Simulation summary

The reaction PH3 → PH2* + H* on bare (100)-oriented Si surface reconstructed into a p(2×2) pattern of tilted dimers (1.18 nm² slab cell, gas phase at 10 Pa) was studied in transition-state theory on r2SCAN+rVV10 (remark: this method missed its lab check on sticking probabilities; a by-product's leaving isn't counted; a lower path may exist; the product can fall back, so it assumes a further step that takes 1 s), where its log10 of the net rate per site in s⁻¹ at 150 °C, for this reaction in the absence of competing ones equals 4.6, its log10 of the net rate per site in s⁻¹ at 250 °C, for this reaction in the absence of competing ones equals 4.6, its log10 of the net rate per site in s⁻¹ at 350 °C, for this reaction in the absence of competing ones equals 4.5 and its log10 of the net rate per site in s⁻¹ at 450 °C, for this reaction in the absence of competing ones equals 3.8.

An O atom (in CH4InO; bonded to H and In; accepting an H bond from O) of the adsorbed product of the step O-InMe2* + H2O → O-InMe(OH)* + CH4 (earlier: InMe3 binds at O-H and loses Me as CH4) on SiO2(101) (α-cristobalite, single SiOH: 4.9 nm⁻²) (surface coverage 0.61 nm⁻²) was studied in PBEsol ΔSCF on r2SCAN+rVV10 geometries (remark: not checked against measurements; the product may have lower forms), where its O 1s binding energy shift relative to O bonded to 2 H in gas-phase H2O equals -2.47 eV.

An O atom (bonded to 3 In and 1 Ga; 3.58 Å from the defect) at an O vacancy holding two H (charge +2; as one H on metal and a hydroxyl; the missing O was bonded to 1 In and 2 Ga; nearest metals Ga at 1.7 Å, Ga at 2.2 Å, In at 2.4 Å, In at 3.2 Å and Ga at 3.4 Å) in amorphous In-Ga oxide (In:Ga = 3:1) was studied in r2SCAN (remark: not checked against measurements; a learned potential made the glass; includes a lasting rearrangement of the glass; without the cell's charged background, about 0.2 eV higher per unit of positive charge; with the core hole its sign may differ), where its O 1s BE shift (initial state only) vs. mean O BE of the defect-free film equals 0.41 eV and its initial-state oxygen 1s core-electron binding energy minus that of the same atom without the defect equals 0.01 eV.

Within rev-vdW-DF2, Al(CH3)I2 on Cu(111) is found to have a shortest Al–Cu bond length between adsorbate and surface of 2.50 angstrom, a shortest I–Cu bond length between adsorbate and surface of 2.75 angstrom, an intra-adsorbate Al–C bond length of 1.96 angstrom, an intra-adsorbate C–H bond length of 1.10 angstrom and a longest Al-I bond length in the adsorbate of 2.99 angstrom.

an adlayer of atomic Al on Ir(100) (1.19 nm² cell) was studied in RPBE//rev-vdW-DF2 (remark: not checked against measurements), where its average formation energy per adsorbate at a coverage of 11.8 nm⁻², relative to bulk Al equals -1.32 eV and its average formation energy per adsorbate at a coverage of 13.4 nm⁻², relative to bulk Al equals -1.20 eV.

dissociation of adsorbed NH3 into NH2* and H* on Si-terminated C54 TiSi2(111) was studied in r2SCAN+rVV10//rev-vdW-DF2 (remark: the same calculation in rev-vdW-DF2 missed its lab check), where its forward activation barrier from the adsorbed reactant equals 0.96 eV and its TS energy vs. gas-phase reactant equals 0.19 eV.

A cadmium-for-aluminum substitution in AlN (aluminium nitride) (net magnetization 2 μB (q = +1), 1 μB (q = 0)) was studied in HISS (remark: this method missed its lab check), where its E(+1/0) - E_VBM equals 0.68 eV and its E_CBM - E(+1/0) equals 5.94 eV.

Within r2SCAN, an O vacancy with added H near the interface of HfO2 on Si(001) (0.3 Å into the amorphous HfO2 from interface 1, the upper (001) face of Si against HfO2) (remark: one site in one model; shallow levels aren't counted; the passivant doesn't stay bonded at the defect; includes a wider rearrangement of the stack; its depth differs with its charge) is found to have a stable charge state at the Si VBM of 3 e and an equilibrium charge state at EF = EC in Si of 1 e.